Calculated properties

Q: What does DFT (r2SCAN) give for Sn2Si3C4Ge (space group Cm) (+1% biaxial strain in the (001) plane)?
A: The cell volume per atom is 14.8 Å3/atom.